GGA-PBEsol run on monoclinic PtAl6 in C2/m finished: D(E) averaged from about 0.2 eV below to about 0.2 eV above EF = 0.343 states/eV per atom
HSE run on Cs2Na2HgP2 in R-3m finished: theoretical direct gap Eg,dir = 1.539 eV
SevenNet-l3i5 (machine-learned potential) run on tetragonal MgNi2Ga in P4/mmm (remark: without LO-TO splitting) finished: highest phonon wavenumber at q = 0 (without LO–TO splitting) = 270 cm⁻¹
HSE run on orthorhombic LaGaSe2 in Pmn2_1 finished: unit-cell edge length a = 4.326 Å, b-axis length = 7.809 Å, cell parameter along the c axis = 5.894 Å, ρ = 6.115 g/cm3, mean nearest-neighbor separation = 2.731 Å
TASK run on orthorhombic Zn5Se3Te2 in Imm2 finished: theoretical band gap Eg = 2.44 eV
DFT-LDA run on trigonal Cd3ZnSe4 in P3m1 finished: formation energy from the elements = -0.55 eV per atom
r²SCAN run on vacancy-ordered double perovskite Cs2PtBr6 finished: cell volume per atom = 35.0 Å^3/atom
GGA-PBEsol run on rhombohedral Li4SSe in R-3m finished: electron effective mass = 0.38 m_0
HSE run on orthorhombic LuSi in Cmcm finished: cell volume per atom = 20.1 Å^3/atom
DFT-LDA run on orthorhombic Ni2AuGa in Cmmm finished: cell volume per atom = 12.6 Å^3/atom
PET-OMat-S (machine-learned potential) run on monoclinic ScInZr4N6 in C2/m finished: formation energy from the elements = -1.46 eV per atom
DFT-LDA run on cubic MgPo in F-43m finished: cell volume per atom = 35.3 Å^3/atom
rVV10 run on monoclinic TiSnSSe3 in Cm (remark: doubtful: the gap is so narrow that the bands may be crossed or inverted) finished: theoretical band gap Eg = 0.07 eV
PET-OMat-S (machine-learned potential) run on cubic Lu6AlGaN2 in Fm-3m finished: polycrystalline longitudinal elastic wave velocity vl = 4.402 km s⁻¹, transverse sound velocity vt of the polycrystalline aggregate = 2.706 km s⁻¹, θD from the mean sound velocity = 329.0 K
PET-OMAD-S (machine-learned potential) run on tetragonal CaZr2Ir2 in I4/mmm, -3% equibiaxial strain in (001) (remark: without LO-TO splitting) finished: highest phonon wavenumber at q = 0 (without LO–TO splitting) = 253 cm⁻¹
r²SCAN+D4 run on monoclinic Sb2STeSe in P2/m finished: cell volume per atom = 28.3 Å^3/atom
r²SCAN run on eta-Mn3N2 in I4/mmm, -1.5% biaxial strain in the (001) plane finished: unit-cell edge length a = 2.917 Å, ρ = 6.206 g/cm3, mean nearest-neighbor separation = 1.990 Å, distance from manganese to the closest atom in its first coordination shell = 1.941 Å, d_max from Mn to its first coordination shell = 2.109 Å [measured: unstrained Mn3N2 (tetragonal, I4/mmm): a = 2.974, c = 12.126 Å]
GGA-PBEsol run on triclinic In2SnTe2S3 in P1 (remark: doubtful) finished: static dielectric constant = 13.0
r²SCAN run on In2ZnHfN4 in Pm finished: ρ = 7.548 g/cm3, mean nearest-neighbor separation = 2.059 Å, unit-cell edge length a = 5.577 Å, b-axis length = 3.507 Å, cell parameter along the c axis = 5.956 Å, conventional unit cell angle β = 90.52 deg
MACE-MPA-0 (machine-learned potential) run on orthorhombic FeB in Cmcm, +2.4% (001) biaxial strain, out-of-plane dimension fixed finished: strain energy per atom = 13.96 meV atom⁻¹, direction-averaged in-plane stress σip (positive for tension) = 11.48 GPa
GGA-PBEsol run on trigonal Mg2BeCd3Te6 in P3m1 finished: stiffness matrix element C13 = 28.95 GPa, stiffness matrix element C33 = 74.49 GPa, stiffness matrix element C44 = 12.02 GPa, Voigt-Reuss-Hill Poisson ratio ν_VRH = 0.349, polycrystalline longitudinal elastic wave velocity vl = 3.439 km s⁻¹, transverse sound velocity vt of the polycrystalline aggregate = 1.658 km s⁻¹
PET-OMat-S (machine-learned potential) run on hexagonal CaAu2Al in P6_3/mmc finished: stiffness matrix element C44 = 33.37 GPa, Voigt-Reuss-Hill Poisson ratio ν_VRH = 0.261, polycrystalline longitudinal elastic wave velocity vl = 3.262 km s⁻¹, transverse sound velocity vt of the polycrystalline aggregate = 1.856 km s⁻¹, θD from the mean sound velocity = 221.8 K
BEEF-vdW run on Mg2Cu3In in Cmmm finished: D(E) averaged from about 0.2 eV below to about 0.2 eV above EF = 0.242 states/eV per atom
r²SCAN+rVV10 run on monoclinic PtTeBr2 in P2_1/m (remark: without LO-TO splitting) finished: highest phonon wavenumber at q = 0 (without LO–TO splitting) = 221 cm⁻¹
MGGAC run on RbFeF6 in R-3m, on the lattice of RbRuF6 finished: net magnetic moment μ = 0.38 Bohr magnetons per atom
r²SCAN+D3(BJ) run on InGa5Se5S in Cm, at 1 GPa finished: theoretical direct gap Eg,dir = 1.377 eV
r²SCAN run on CaReBr5Cl in P1, on the lattice of CaMnBr5Cl finished: maximum site-projected spin moment = 2.065 μB
GGA-PBEsol run on rhombohedral SnGe3SeTe3 in R3m finished: cell volume per atom = 26.1 Å^3/atom
MGGAC run on monoclinic Be2Zn4S2TeSe3 in C2 finished: harmonic mean of the directional hole effective masses = 0.421 m_0
r²SCAN run on orthorhombic Ti3Ru in Immm, -1% equibiaxial strain in (001) finished: cell volume per atom = 15.5 Å^3/atom
r²SCAN run on cubic NaKBr2 in Fm-3m finished: formation energy from the elements = -1.86 eV per atom
r²SCAN run on rhombohedral Mg2ScTaO6 in R3, +0.75% equibiaxial strain in (0001) finished: static dielectric constant = 18.5